A free-standing 1.78 nm thick (11-20) film of Os (P63/mmc) (13 atomic layers, 300 K, current along [1-100]) was studied in RPBE on rescaled r2SCAN geometries (remark: not checked against measurements; the relaxation wasn't fully converged; functionals differ widely on its moments), where its ballistic conductance per width equals 14.7 G₀/nm, its ballistic conductance per cross-sectional area equals 0.636 ×10¹⁵ S/m², its ratio to the bulk's ballistic conductance per area equals 0.569, its ratio to the bulk's conductivity (at the same constant relaxation time) equals 0.213 and its share of the ballistic conductance in the majority spin channel equals 49 %.

A freestanding 2.99 nm thick membrane with (110) surface orientation, made of TiN (Fm-3m) (20 monolayers, 300 K, transport along [001]) was studied in r2SCAN (remark: not checked against measurements), where its ballistic conductance per width (Fermi level shifted by -0.2 eV) equals 36.1 G₀/nm, its ballistic conductance per width (Fermi level shifted by -0.1 eV) equals 38.0 G₀/nm, its ballistic conductance per width (Fermi level shifted by +0.1 eV) equals 40.5 G₀/nm and its ballistic conductance per width (Fermi level shifted by +0.2 eV) equals 41.7 G₀/nm.

Within PBEsol on rescaled r2SCAN geometries, a freestanding 1.05 nm thick membrane with (110) surface orientation, made of AlRh (Pm-3m) (5-atomic-layer slab, ordered H adsorption on the top side at a coverage of 8 × 10¹⁴ atoms/cm², conduction along [1-10] at 300 K) (remark: not checked against measurements) is found to have a ballistic conductance per width (Fermi level shifted by -0.2 eV) of 6.10 G₀/nm, a ballistic conductance per width (Fermi level shifted by -0.1 eV) of 5.88 G₀/nm, a ballistic conductance per width (Fermi level shifted by +0.1 eV) of 4.99 G₀/nm and a ballistic conductance per width (Fermi level shifted by +0.2 eV) of 5.28 G₀/nm.

Within PBEsol on rescaled r2SCAN geometries, a freestanding 1.18 nm thick membrane with (001) surface orientation, made of NbAs (I4<sub>1</sub>md) (8-atomic-layer slab, asymmetrically terminated, topmost layer Nb, 300 K, J ∥ lower-σ in-plane <100> axis) (remark: not checked against measurements) is found to have a ballistic conductance per width of 5.51 G₀/nm, a ballistic conductance per cross-sectional area of 0.366 ×10¹⁵ S/m², a ratio to the bulk's ballistic conductance per area of 6.73, a ratio to the bulk's conductivity (at the same constant relaxation time) of 4.20 and a share of the ballistic conductance in the majority spin channel of 51 %.

Within PBEsol on rescaled r2SCAN geometries, a freestanding 0.75 nm thick membrane with (110) surface orientation, made of CoSi<sub>2</sub> (Fm-3m) (4-atomic-layer slab, ordered H adsorption on the top side at a coverage of 5 × 10¹⁴ atoms/cm², conduction along [001] at 300 K) (remark: not checked against measurements) is found to have a ballistic conductance per width of 4.84 G₀/nm, a ballistic conductance per cross-sectional area of 0.499 ×10¹⁵ S/m², a ratio to the bulk's ballistic conductance per area of 0.620, a ratio to the bulk's conductivity (at the same constant relaxation time) of 0.251 and a ratio to the clean film's ballistic conductance (along the same crystal direction) of 0.743.

A freestanding 0.68 nm thick membrane with (111) surface orientation, made of Pt (Fm-3m) (3 monolayers, 300 K, transport along [1-21]) was studied in PBEsol (remark: not checked against measurements), where its ballistic conductance per width equals 15.8 G₀/nm, its ballistic conductance per cross-sectional area equals 1.81 ×10¹⁵ S/m², its ratio to the bulk's ballistic conductance per area equals 0.835 and its ratio to the bulk's conductivity (at the same constant relaxation time) equals 0.725.

Within r2SCAN, a freestanding 0.75 nm thick membrane with (101) surface orientation, made of Al<sub>2</sub>Cu (I4/mcm) (12 atomic layers thick, terminated on each side by Al 0.34 Å above the next Cu plane before relaxation, current in the [1-1-1] direction at 300 K) (remark: not checked against measurements) is found to have a ballistic conductance per width (Fermi level shifted by -0.2 eV) of 6.62 G₀/nm, a ballistic conductance per width (Fermi level shifted by -0.1 eV) of 6.25 G₀/nm, a ballistic conductance per width (Fermi level shifted by +0.1 eV) of 6.91 G₀/nm and a ballistic conductance per width (Fermi level shifted by +0.2 eV) of 7.51 G₀/nm.

Within r2SCAN, a freestanding 1.9 nm thick membrane with (110) surface orientation, made of AlRu (Pm-3m) (9-atomic-layer slab, ordered F adsorption on the top side at a coverage of 7.9 × 10¹⁴ atoms/cm², conduction along [001] at 300 K) (remark: not checked against measurements) is found to have a ballistic conductance per width of 27.8 G₀/nm, a ballistic conductance per cross-sectional area of 1.13 ×10¹⁵ S/m², a ratio to the bulk's ballistic conductance per area of 0.894 and a ratio to the bulk's conductivity (at the same constant relaxation time) of 0.697.

A freestanding 1.38 nm thick membrane with (111) surface orientation, made of Al (Fm-3m) (6 monolayers, 300 K, transport along [10-1]) was studied in r2SCAN (remark: not checked against measurements), where its ballistic conductance per width (Fermi level shifted by -0.2 eV) equals 23.0 G₀/nm, its ballistic conductance per width (Fermi level shifted by -0.1 eV) equals 24.0 G₀/nm, its ballistic conductance per width (Fermi level shifted by +0.1 eV) equals 23.3 G₀/nm and its ballistic conductance per width (Fermi level shifted by +0.2 eV) equals 22.2 G₀/nm.

A freestanding 1.69 nm thick membrane with (111) surface orientation, made of AlPt (P2<sub>1</sub>3) (asymmetric slab of 24 atomic layers, Pt-terminated top surface cut 0.87 Å above the next Al layer, T = 300 K, transport along [10-1]) was studied in RPBE on rescaled r2SCAN geometries (remark: not checked against measurements), where its ballistic conductance per width (Fermi level shifted by -0.2 eV) equals 4.27 G₀/nm, its ballistic conductance per width (Fermi level shifted by -0.1 eV) equals 5.14 G₀/nm, its ballistic conductance per width (Fermi level shifted by +0.1 eV) equals 4.12 G₀/nm and its ballistic conductance per width (Fermi level shifted by +0.2 eV) equals 4.03 G₀/nm.

Within RPBE on rescaled r2SCAN geometries, a free-standing 0.67 nm thick (100) film of Mo3Si (Pm-3n) (5 atomic layers, both faces Mo/Si-terminated, 300 K, current along the less conductive in-plane <100> axis) (remark: not checked against measurements) is found to have a ballistic conductance per width of 6.45 G₀/nm, a ballistic conductance per cross-sectional area of 0.738 ×10¹⁵ S/m², a ratio to the bulk's ballistic conductance per area of 0.918 and a ratio to the bulk's conductivity (at the same constant relaxation time) of 0.711.

A freestanding 4.04 nm thick membrane with (100) surface orientation, made of Ir (Fm-3m) (21 monolayers, 300 K, transport along [001]) was studied in RPBE on rescaled r2SCAN geometries (remark: not checked against measurements; a lower magnetic state may have been missed), where its ballistic conductance per width equals 91.4 G₀/nm, its ballistic conductance per cross-sectional area equals 1.73 ×10¹⁵ S/m², its ratio to the bulk's ballistic conductance per area equals 0.863 and its ratio to the bulk's conductivity (at the same constant relaxation time) equals 0.729.

Within PBEsol on rescaled r2SCAN geometries, a freestanding 1.86 nm thick membrane with (111) surface orientation, made of Cu (Fm-3m) (9-atomic-layer slab, ordered N adsorption on the top side at a coverage of 9 × 10¹⁴ atoms/cm², conduction along [1-21] at 300 K) (remark: not checked against measurements) is found to have a ballistic conductance per width of 21.3 G₀/nm, a ballistic conductance per cross-sectional area of 0.890 ×10¹⁵ S/m², a ratio to the bulk's ballistic conductance per area of 0.783, a ratio to the bulk's conductivity (at the same constant relaxation time) of 0.557 and a ratio to the clean film's ballistic conductance (along the same crystal direction) of 0.801.

A freestanding 1.79 nm thick membrane with (100) surface orientation, made of NiSi (Pnma) (28 atomic layers thick, terminated on each side by Si 0.87 Å above the next Ni plane before relaxation, current in the [001] direction at 300 K) was studied in RPBE on rescaled r2SCAN geometries (remark: not checked against measurements), where its ballistic conductance per width (Fermi level shifted by -0.2 eV) equals 7.24 G₀/nm, its ballistic conductance per width (Fermi level shifted by -0.1 eV) equals 8.03 G₀/nm, its ballistic conductance per width (Fermi level shifted by +0.1 eV) equals 8.01 G₀/nm and its ballistic conductance per width (Fermi level shifted by +0.2 eV) equals 7.70 G₀/nm.

A free-standing 0.76 nm thick (10-10) film of WC (P-6m2) (6 atomic layers, unlike faces with the top one C-terminated, 300 K, current along [0001]) was studied in r2SCAN (remark: not checked against measurements; a lower magnetic state may have been missed; magnetic here, unlike the bulk, perhaps spuriously; functionals differ widely on its moments), where its ballistic conductance per width equals 8.81 G₀/nm, its ballistic conductance per cross-sectional area equals 0.901 ×10¹⁵ S/m², its ratio to the bulk's ballistic conductance per area equals 4.07, its ratio to the bulk's conductivity (at the same constant relaxation time) equals 2.94 and its share of the ballistic conductance in the majority spin channel equals 51 %.

Within PBEsol on rescaled r2SCAN geometries, a freestanding 0.18 nm thick membrane with (111) surface orientation, made of Mo (Im-3m) (2 monolayers, 300 K, transport along [1-21]) (remark: not checked against measurements; gapped, so only thermal carriers conduct and the value is very unsure) is found to have a ballistic conductance per width of 0.000 G₀/nm, a ballistic conductance per cross-sectional area of 0.000 ×10¹⁵ S/m², a ratio to the bulk's ballistic conductance per area of 0.000 and a ratio to the bulk's conductivity (at the same constant relaxation time) of 0.000.

Within RPBE on rescaled r2SCAN geometries, a freestanding 0.49 nm thick membrane with (110) surface orientation, made of ZrN (Fm-3m) (3 monolayers, 300 K, transport along [1-10]) (remark: not checked against measurements) is found to have a ballistic conductance per width of 5.11 G₀/nm, a ballistic conductance per cross-sectional area of 0.809 ×10¹⁵ S/m², a ratio to the bulk's ballistic conductance per area of 0.726, a ratio to the bulk's conductivity (at the same constant relaxation time) of 0.388 and a share of the ballistic conductance in the majority spin channel of 63 %.

Within PBEsol on rescaled r2SCAN geometries, a free-standing 1.17 nm thick (001) film of WSi2 (I4/mmm) (9 atomic layers, both faces Si-terminated and cut 1.29 Å above the next W layer, 300 K, current along [010]) (remark: not checked against measurements) is found to have a ballistic conductance per width (Fermi level shifted by -0.2 eV) of 7.75 G₀/nm, a ballistic conductance per width (Fermi level shifted by -0.1 eV) of 5.92 G₀/nm, a ballistic conductance per width (Fermi level shifted by +0.1 eV) of 8.06 G₀/nm and a ballistic conductance per width (Fermi level shifted by +0.2 eV) of 9.14 G₀/nm.

A free-standing 0.23 nm thick (10-10) film of Ru (P63/mmc) (2 atomic layers, both faces Ru-terminated and cut 0.78 Å above the next layer, 300 K, current along [1-210]) was studied in PBEsol on rescaled r2SCAN geometries (remark: not checked against measurements; the relaxation wasn't fully converged), where its ballistic conductance per width (Fermi level shifted by -0.2 eV) equals 6.86 G₀/nm, its ballistic conductance per width (Fermi level shifted by -0.1 eV) equals 7.00 G₀/nm, its ballistic conductance per width (Fermi level shifted by +0.1 eV) equals 7.02 G₀/nm and its ballistic conductance per width (Fermi level shifted by +0.2 eV) equals 7.05 G₀/nm.

Within r2SCAN, a freestanding 1.86 nm thick membrane with (100) surface orientation, made of AlNi (Pm-3m) (13 atomic layers thick, Al-terminated top and bottom, current in the [010] direction at 300 K) (remark: not checked against measurements) is found to have a ballistic conductance per width (Fermi level shifted by -0.2 eV) of 23.8 G₀/nm, a ballistic conductance per width (Fermi level shifted by -0.1 eV) of 23.0 G₀/nm, a ballistic conductance per width (Fermi level shifted by +0.1 eV) of 24.0 G₀/nm and a ballistic conductance per width (Fermi level shifted by +0.2 eV) of 23.9 G₀/nm.

A freestanding 1.17 nm thick membrane with (001) surface orientation, made of MoSi<sub>2</sub> (I4/mmm) (9 atomic layers thick, terminated on each side by Si 1.29 Å above the next Mo plane before relaxation, ordered top-side Cl adsorption at 9.7×10¹⁴ atoms/cm², [110] transport at 300 K) was studied in PBEsol on rescaled r2SCAN geometries (remark: not checked against measurements; the adsorbed atoms are so close that they probably repel and overlap), where its ballistic conductance per width equals 5.95 G₀/nm, its ballistic conductance per cross-sectional area equals 0.394 ×10¹⁵ S/m², its ratio to the bulk's ballistic conductance per area equals 3.24, its ratio to the bulk's conductivity (at the same constant relaxation time) equals 2.22 and its ratio to the clean film's ballistic conductance (along the same crystal direction) equals 1.52.

Within r2SCAN, a freestanding 1.12 nm thick membrane with (10-10) surface orientation, made of MoP (P-6m2) (asymmetric slab of 8 atomic layers, P-terminated top surface, T = 300 K, transport along [0001]) (remark: not checked against measurements) is found to have a ballistic conductance per width (Fermi level shifted by -0.2 eV) of 8.32 G₀/nm, a ballistic conductance per width (Fermi level shifted by -0.1 eV) of 7.67 G₀/nm, a ballistic conductance per width (Fermi level shifted by +0.1 eV) of 8.46 G₀/nm and a ballistic conductance per width (Fermi level shifted by +0.2 eV) of 7.62 G₀/nm.

Within PBEsol on rescaled r2SCAN geometries, a freestanding 1.89 nm thick membrane with (111) surface orientation, made of ScAl<sub>3</sub> (Pm-3m) (8-atomic-layer slab, ordered F adsorption on the top side at a coverage of 3.5 × 10¹⁴ atoms/cm², conduction along [10-1] at 300 K) (remark: not checked against measurements) is found to have a ballistic conductance per width (Fermi level shifted by -0.2 eV) of 9.22 G₀/nm, a ballistic conductance per width (Fermi level shifted by -0.1 eV) of 8.35 G₀/nm, a ballistic conductance per width (Fermi level shifted by +0.1 eV) of 8.61 G₀/nm and a ballistic conductance per width (Fermi level shifted by +0.2 eV) of 8.60 G₀/nm.

Within r2SCAN on rescaled PBEsol geometries, a free-standing 1.2 nm thick (110) film of CoAl (Pm-3m) (6 atomic layers, with 8.9 F atoms/nm² adsorbed in an ordered layer on the top face, 300 K, current along [001]) (remark: not checked against measurements) is found to have a ballistic conductance per width (Fermi level shifted by -0.2 eV) of 11.2 G₀/nm, a ballistic conductance per width (Fermi level shifted by -0.1 eV) of 9.94 G₀/nm, a ballistic conductance per width (Fermi level shifted by +0.1 eV) of 7.88 G₀/nm and a ballistic conductance per width (Fermi level shifted by +0.2 eV) of 7.76 G₀/nm.

Within PBEsol + non-self-consistent spin-orbit coupling on rescaled r2SCAN geometries, a freestanding 0.73 nm thick membrane with (111) surface orientation, made of W (Im-3m) (8 monolayers, 300 K, transport along [10-1]) (remark: not checked against measurements; functionals differ widely on its moments) is found to have a ballistic conductance per width (Fermi level shifted by -0.2 eV) of 4.17 G₀/nm, a ballistic conductance per width (Fermi level shifted by -0.1 eV) of 4.18 G₀/nm, a ballistic conductance per width (Fermi level shifted by +0.1 eV) of 5.48 G₀/nm and a ballistic conductance per width (Fermi level shifted by +0.2 eV) of 4.18 G₀/nm.

Within PBEsol on rescaled r2SCAN geometries, a freestanding 0.31 nm thick membrane with (010) surface orientation, made of RhSi (Pnma) (2 monolayers, 300 K, transport along [100]) (remark: not checked against measurements; very sensitive to the Fermi level) is found to have a ballistic conductance per width of 1.71 G₀/nm, a ballistic conductance per cross-sectional area of 0.431 ×10¹⁵ S/m², a ratio to the bulk's ballistic conductance per area of 3.61 and a ratio to the bulk's conductivity (at the same constant relaxation time) of 7.53.

Within r2SCAN, a free-standing 0.5 nm thick (001) film of TiSi (Pnma) (8 atomic layers, both faces Si/Ti-terminated and cut 1.13 Å above the next Si/Ti layer, 300 K, current along [100]) (remark: not checked against measurements) is found to have a ballistic conductance per width of 2.65 G₀/nm, a ballistic conductance per cross-sectional area of 0.411 ×10¹⁵ S/m², a ratio to the bulk's ballistic conductance per area of 1.72 and a ratio to the bulk's conductivity (at the same constant relaxation time) of 1.47.

A free-standing 1.76 nm thick (11-20) film of TaN (P-6m2) (12 atomic layers, 300 K, current along [0001]) was studied in RPBE on rescaled r2SCAN geometries (remark: not checked against measurements), where its ballistic conductance per width equals 5.76 G₀/nm, its ballistic conductance per cross-sectional area equals 0.251 ×10¹⁵ S/m², its ratio to the bulk's ballistic conductance per area equals 8.97, its ratio to the bulk's conductivity (at the same constant relaxation time) equals 8.79 and its share of the ballistic conductance in the majority spin channel equals 57 %.

Within RPBE on rescaled r2SCAN geometries, a freestanding 1.14 nm thick membrane with (100) surface orientation, made of Rh (Fm-3m) (6-atomic-layer slab, ordered H adsorption on the top side at a coverage of 6.9 × 10¹⁴ atoms/cm², conduction along [001] at 300 K) (remark: not checked against measurements) is found to have a ballistic conductance per width (Fermi level shifted by -0.2 eV) of 23.0 G₀/nm, a ballistic conductance per width (Fermi level shifted by -0.1 eV) of 21.8 G₀/nm, a ballistic conductance per width (Fermi level shifted by +0.1 eV) of 21.9 G₀/nm and a ballistic conductance per width (Fermi level shifted by +0.2 eV) of 23.7 G₀/nm.

Within r2SCAN, a freestanding 1.24 nm thick membrane with (110) surface orientation, made of CoSi (P2<sub>1</sub>3) (24 layers of atoms, both sides ending in Si and cut 0.58 Å out from the next Co/Si plane, temperature 300 K, conduction along [001]) (remark: not checked against measurements; magnetic here, unlike the bulk, perhaps spuriously; functionals differ widely on its moments) is found to have a ballistic conductance per width of 2.50 G₀/nm, a ballistic conductance per cross-sectional area of 0.156 ×10¹⁵ S/m², a ratio to the bulk's ballistic conductance per area of 2.38, a ratio to the bulk's conductivity (at the same constant relaxation time) of 2.80 and a share of the ballistic conductance in the majority spin channel of 58 %.

Within PBEsol on rescaled r2SCAN geometries, a freestanding 1.12 nm thick membrane with (112) surface orientation, made of TaAs (I4<sub>1</sub>md) (asymmetric slab of 10 atomic layers, Ta-terminated top surface, T = 300 K, transport along [11-1]) (remark: not checked against measurements; functionals differ widely on its moments) is found to have a ballistic conductance per width of 2.86 G₀/nm, a ballistic conductance per cross-sectional area of 0.198 ×10¹⁵ S/m², a ratio to the bulk's ballistic conductance per area of 7.94 and a ratio to the bulk's conductivity (at the same constant relaxation time) of 3.83.

Within PBEsol + non-self-consistent spin-orbit coupling on rescaled r2SCAN geometries, a freestanding 1.12 nm thick membrane with (10-10) surface orientation, made of Pd<sub>2</sub>Si (P-62m) (14 atomic layers thick, terminated on each side by Pd 0.34 Å above the next Si plane before relaxation, current in the [1-210] direction at 300 K) (remark: not checked against measurements) is found to have a ballistic conductance per width (Fermi level shifted by -0.2 eV) of 5.06 G₀/nm, a ballistic conductance per width (Fermi level shifted by -0.1 eV) of 3.93 G₀/nm, a ballistic conductance per width (Fermi level shifted by +0.1 eV) of 5.14 G₀/nm and a ballistic conductance per width (Fermi level shifted by +0.2 eV) of 4.98 G₀/nm.